formula; space group; theory; highest longitudinal piezoelectric constant e [C/m²]; maximum longitudinal piezoelectric strain coefficient [pC/N]; maximum shear piezoelectric charge constant [pC/N]; magnitude of the hydrostatic piezoelectric coefficient dh [pC/N]; longitudinal g_max [mV m/N]; max. thickness-mode k² [%]
triclinic ZnGa2TeS3; P1, #1; r2SCAN meta-GGA; 0.24; 2.7; 3.8; 1.2; 33.5; 0.7
orthorhombic La3InSe6; Cmc21, #36; r2SCAN+rVV10 and r2SCAN; 0.06; 1.5; 3.2; 0.3; 12.0; 0.0
trigonal Ba3Si6O9N4; P3, #143; r2SCAN meta-GGA; 0.23; 2.2; 4.3; 1.3; 29.8; 0.6
triclinic ZnSc2VO6; P1, #1; r2SCAN+U and HSE06; 3.12; 19.5; 30.4; 18.2; 69.5; 18.2
Na3MoO3N; Pmn21; r2SCAN meta-GGA; 0.71; 32.2; 36.8; 9.0; 408; 17.6
SrCaLaBiO6; Pc; r2SCAN meta-GGA; 0.29; 2.4; 3.9; 1.4; 13.5; 0.3
Ca2ZnBi2; Cmc21; r2SCAN+rVV10 and r2SCAN; 1.57; 74.3; 79.7; 31.8; 190; 22.2
triclinic Bi2O2(SO3); P1, #1; r2SCAN meta-GGA; 3.85; 52.2; 70.5; 44.3; 130; 43.0
trigonal RbGeIO6; P312, #149; r2SCAN meta-GGA; 0.01; 0.2; 1.5; 0.0; 2.4; 0.0
rhombohedral CuAlP2S6; R3, #146; r2SCAN+rVV10 and r2SCAN; 0.19; 4.0; 7.8; 2.2; 66.4; 0.7
monoclinic ZrTi2O6; Cm, #8; r2SCAN meta-GGA; 3.22; 30.2; 70.9; 5.8; 60.9; 10.4
hexagonal Gd3ZnAlS7; P63, #173; r2SCAN and HSE06; 1.02; 16.8; 16.7; 8.7; 125; 9.8